| Crystal | Space group | Method | Result |
|---|---|---|---|
| ZnGaAlS4 | I-4 | DFT (r2SCAN) | rms thermal displacement of Zn atoms parallel to c at 298 K 0.107 angstrom; Zn RMS displacement ⊥ c at 298 K 0.101 angstrom; rms thermal displacement of Ga atoms parallel to c at 298 K 0.085 angstrom; Ga RMS displacement ⊥ c at 298 K 0.097 angstrom; rms thermal displacement of Al atoms parallel to c at 298 K 0.091 angstrom; Al RMS displacement ⊥ c at 298 K 0.088 angstrom |
| K2CrOF5 | Cmcm | r²SCAN+U | rms displacement of K along the a axis at 298 K 0.159 angstrom; rms displacement of K along the b axis at 298 K 0.158 angstrom; rms thermal displacement of K atoms parallel to c at 298 K 0.150 angstrom; rms displacement of Cr along the a axis at 298 K 0.135 angstrom; rms displacement of Cr along the b axis at 298 K 0.133 angstrom; rms thermal displacement of Cr atoms parallel to c at 298 K 0.125 angstrom |
| Ba2GaSnP | P21/m | r²SCAN+rVV10 | rms displacement of Sn along the a axis at 298 K 0.117 angstrom; rms displacement of Sn along the b axis at 298 K 0.101 angstrom; rms thermal displacement of Sn atoms parallel to c at 298 K 0.130 angstrom; rms displacement of P along the a axis at 298 K 0.112 angstrom; rms displacement of P along the b axis at 298 K 0.111 angstrom; rms thermal displacement of P atoms parallel to c at 298 K 0.119 angstrom |
| K2Te2O5 | P21/c | DFT (r2SCAN) | rms displacement of O along the a axis at 298 K 0.128 angstrom; rms displacement of O along the b axis at 298 K 0.135 angstrom; rms thermal displacement of O atoms parallel to c at 298 K 0.124 angstrom |
| CaSc2TiO6 | R3 | DFT (r2SCAN) | rms thermal displacement of Ca atoms parallel to c at 298 K 0.090 angstrom; Ca RMS displacement ⊥ c at 298 K 0.078 angstrom; rms thermal displacement of Sc atoms parallel to c at 298 K 0.070 angstrom; Sc RMS displacement ⊥ c at 298 K 0.067 angstrom; rms thermal displacement of Ti atoms parallel to c at 298 K 0.067 angstrom; Ti RMS displacement ⊥ c at 298 K 0.064 angstrom |
| BaBi2O6 | Fddd | DFT (r2SCAN) | rms displacement of Ba along the a axis at 298 K 0.098 angstrom; rms displacement of Ba along the b axis at 298 K 0.098 angstrom; rms thermal displacement of Ba atoms parallel to c at 298 K 0.140 angstrom; rms displacement of Bi along the a axis at 298 K 0.095 angstrom; rms displacement of Bi along the b axis at 298 K 0.089 angstrom; rms thermal displacement of Bi atoms parallel to c at 298 K 0.085 angstrom |
| Y3ScO6 | Cmc21 | DFT (r2SCAN) | rms displacement of O along the a axis at 298 K 0.086 angstrom; rms displacement of O along the b axis at 298 K 0.079 angstrom; rms thermal displacement of O atoms parallel to c at 298 K 0.076 angstrom |
| Hf2Te | C2/m | DFT (r2SCAN) | rms displacement of Hf along the a axis at 298 K 0.072 angstrom; rms displacement of Hf along the b axis at 298 K 0.080 angstrom; rms thermal displacement of Hf atoms parallel to c at 298 K 0.072 angstrom; rms displacement of Te along the a axis at 298 K 0.083 angstrom; rms displacement of Te along the b axis at 298 K 0.077 angstrom; rms thermal displacement of Te atoms parallel to c at 298 K 0.079 angstrom |
| NaCN phase III | - | DFT (r2SCAN) | rms displacement of Na along the a axis at 298 K 0.143 angstrom; rms displacement of Na along the b axis at 298 K 0.158 angstrom; rms thermal displacement of Na atoms parallel to c at 298 K 0.143 angstrom; rms displacement of C along the a axis at 298 K 0.214 angstrom; rms displacement of C along the b axis at 298 K 0.153 angstrom; rms thermal displacement of C atoms parallel to c at 298 K 0.129 angstrom |
| Sc5Te3 | P63/mcm | DFT (r2SCAN) | rms thermal displacement of Sc atoms parallel to c at 298 K 0.099 angstrom; Sc RMS displacement ⊥ c at 298 K 0.093 angstrom; rms thermal displacement of Te atoms parallel to c at 298 K 0.089 angstrom; Te RMS displacement ⊥ c at 298 K 0.083 angstrom |
| M′-SmTaO4 | - | DFT (r2SCAN) | rms displacement of Sm along the a axis at 298 K 0.061 angstrom; rms displacement of Sm along the b axis at 298 K 0.062 angstrom; rms thermal displacement of Sm atoms parallel to c at 298 K 0.061 angstrom; rms displacement of Ta along the a axis at 298 K 0.057 angstrom; rms displacement of Ta along the b axis at 298 K 0.059 angstrom; rms thermal displacement of Ta atoms parallel to c at 298 K 0.052 angstrom |
| CrAsTe | Pca21 | DFT (r2SCAN) | rms displacement of Cr along the a axis at 298 K 0.075 angstrom; rms displacement of Cr along the b axis at 298 K 0.076 angstrom; rms thermal displacement of Cr atoms parallel to c at 298 K 0.075 angstrom; rms displacement of As along the a axis at 298 K 0.079 angstrom; rms displacement of As along the b axis at 298 K 0.078 angstrom; rms thermal displacement of As atoms parallel to c at 298 K 0.078 angstrom |